Computed values

NaC in Fm-3m, #225 | r²SCAN | E<sub>form</sub>: 2.54 eV per atom; vs observed: Na2C2 (I41/acd): formation enthalpy 4.1 kcal/mol
InFe<sub>2</sub>U in Fm-3m | MS0 (remark: doubtful) | E<sub>form</sub>: 0.22 eV per atom
VTaS<sub>4</sub> in P2/c, #13 | r²SCAN | E<sub>form</sub>: -1.02 eV per atom
Re<sub>3</sub>VS<sub>6</sub>Se<sub>2</sub> in P3m1, #156 | r²SCAN (remark: doubtful: it includes the strain energy of another functional's geometry) | E<sub>form</sub>: -0.47 eV per atom
Ba2SnGeO6 in P4/mmm | r2SCAN+rVV10 | E<sub>form</sub>: -2.48 eV per atom
Pt<sub>2</sub>Li in Fd-3m, #227 | r²SCAN | E<sub>form</sub>: -0.46 eV per atom
In<sub>6</sub>AlAs<sub>6</sub>Bi in R3m, #160 | SevenNet-l3i5 (machine-learned potential) | E<sub>form</sub>: -0.18 eV per atom
Sr2Os4GeP3 in Amm2 | vdW-DF-C09 (remark: doubtful: it includes the strain energy of another functional's geometry) | E<sub>form</sub>: -0.54 eV per atom
ordered Sr<sub>1.5</sub>Ca<sub>1.5</sub>As<sub>2</sub>Bi in P-62m, #189 | SCAN (remark: doubtful: it includes the strain energy of another functional's geometry) | E<sub>form</sub>: -1.11 eV per atom
Ca<sub>2</sub>LuCo<sub>7</sub>P<sub>3</sub> in I-4m2, #119 | HSE (remark: doubtful: the cell isn't fully relaxed) | E<sub>form</sub>: -0.55 eV per atom
CoCu<sub>3</sub>Al<sub>6</sub> in P3m1, #156 | HSE | E<sub>form</sub>: -0.27 eV per atom
Zr<sub>4</sub>CoGa<sub>3</sub> in Pmm2, #25 | PET-OMat-S (machine-learned potential) | E<sub>form</sub>: -0.52 eV per atom
BaAuCu<sub>2</sub> in R-3m, #166 | r2SCAN+rVV10 | E<sub>form</sub>: -0.23 eV per atom
Ni<sub>5</sub>CdP in P4/mmm, #123 | GGA-PBEsol | E<sub>form</sub>: -0.24 eV per atom
Ti<sub>2</sub>RuCoSb<sub>2</sub> in R3m, #160 | LDA (remark: doubtful: it includes the strain energy of another functional's geometry) | E<sub>form</sub>: -0.57 eV per atom
Cu<sub>9</sub>In<sub>2</sub>Ge in P4/mmm, #123 | WC | E<sub>form</sub>: 0.04 eV per atom
CuAg<sub>6</sub>Sb<sub>2</sub> in P-62m, #189 | GGA-PBEsol | E<sub>form</sub>: 0.16 eV per atom
MgZn<sub>5</sub>Se<sub>6</sub> in R3, #146 | r²SCAN | E<sub>form</sub>: -0.94 eV per atom
BaBi in P6<sub>3</sub>/mmc, #194 | optPBE-vdW | E<sub>form</sub>: -0.92 eV per atom
IrCu11 in C2/m | BLYP | E<sub>form</sub>: 0.02 eV per atom
MgBe<sub>3</sub>SeTe<sub>3</sub> in R3m, #160 | SG4 | E<sub>form</sub>: -0.50 eV per atom
CuFeBr2I2 in P1 | GGA-PBEsol | E<sub>form</sub>: -0.45 eV per atom
Sn<sub>2</sub>PtSe<sub>6</sub> in P-3m1, #164 | r²SCAN (remark: doubtful: it includes the strain energy of another functional's geometry) | E<sub>form</sub>: -0.44 eV per atom
1T-TaS<sub>2</sub> | RPA@r2SCAN | E<sub>form</sub>: -1.22 eV per atom; vs observed: TaS2 (phase not stated): formation enthalpy -354 kJ/mol, or -1.223 eV/atom (298.15 K)